First-principles data

formula, symmetry, method, volumetric mass density [g/cm^3]
CuCoF6, #12, r²SCAN+U, 4.05